Computed values

formula & space group & case & theory & remark & result \\
\hline
ordered AlSb$_{0.5}$As$_{0.5}$ & #115 & Hf-on-Al substitution ($\mathrm{Hf_{Al}}$), an ordered alloy & HSE06 & this method missed its lab check on levels & emission width at 300 K (hole capture at charge 0) 0.22 eV \\
cubic Sc$_2$O$_3$ & - & interstitial Ni atom ($\mathrm{Ni_{i}}$) & DD-RSH-CAM & a lower state may be missing; this method missed its lab check on levels & emission width at 300 K (hole capture at charge +1) 0.78 eV \\